Within PBEsol on HSE06 geometries, the complex formed by a Ga-site vacancy and Ca on the Ga site (VGa–CaGa) in β-Ga2O3 (C2/m) (charge -1, spin 1/2, on the Ga site with 4 O at a mean 1.84 Å and the Ga site with 6 O at a mean 2.00 Å, about C1 symmetry, nucleus: Ga with 6 O at 1.93 to 2.18 Å, 2.18 Å from the atom with the most spin) (remark: the isotropic part lacks core polarization) is found to have an isotropic hyperfine parameter a(⁶⁹Ga) of -6.45 MHz and a b(⁶⁹Ga) (axial hf term, A∥ = a + 2b) of 1.99 MHz.
Within DD-PBE0 on HSE06 geometries, the complex formed by In on the Ga site and B on the Ga site (InGa–BGa) in hexagonal GaN (charge +1, spin 1/2, about C1 symmetry, nucleus: Ga with 4 N at 1.91 to 1.93 Å, 1.93 Å from the atom with the most spin) (remark: the isotropic part lacks core polarization) is found to have an isotropic hyperfine parameter a(⁶⁹Ga) of -93.3 MHz and a b(⁶⁹Ga) (axial hf term, A∥ = a + 2b) of -0.91 MHz.
Within DD-PBE0 on HSE06 geometries, interstitial W (W_i) in cubic GaAs (charge +1, spin 1/2, about C3v symmetry, nucleus: Ga with 4 As at 2.44 to 2.48 Å, 4.68 Å from the atom with the most spin, mean of 6 alike) (remark: the isotropic part lacks core polarization) is found to have an isotropic hyperfine parameter a(⁶⁹Ga) of -11.6 MHz and a b(⁶⁹Ga) (axial hf term, A∥ = a + 2b) of -0.46 MHz.
Within PBEsol on HSE06 geometries, a Tc-for-Ga substitution in GaP (charge -1, spin 1/2, about C3v symmetry, nucleus: Ga with 4 P at 2.37 Å, 3.81 Å from the atom with the most spin, mean of 6 alike) (remark: the isotropic part lacks core polarization) is found to have an isotropic hyperfine parameter a(⁶⁹Ga) of 25.7 MHz and a b(⁶⁹Ga) (axial hf term, A∥ = a + 2b) of 0.91 MHz.
Within PBEsol on HSE06 geometries, the complex formed by Ga on the In site and Ga on the In site (GaIn–GaIn) in bixbyite In2O3 (charge +1, spin 1/2, on the In site with 6 O at a mean 2.18 Å and the In site with 6 O at a mean 2.19 Å, about C1 symmetry, nucleus: Ga with 6 O at 1.97 to 2.09 Å, part of the defect, 2.08 Å from the atom with the most spin) (remark: the isotropic part lacks core polarization) is found to have an isotropic hyperfine parameter a(⁶⁹Ga) of -52.1 MHz and a b(⁶⁹Ga) (axial hf term, A∥ = a + 2b) of 0.38 MHz.